First-principles data

Ti2TaC2N (P-3m1) by GGA-PBE → mean density of states in a window of roughly ±0.2 eV centred on EF 0.344 states/eV per atom